monoclinic SnCdHgZnS₄ (Pm, monoclinic) by PBEsol (remark: doubtful) -> V/N 26.0 Å³/atom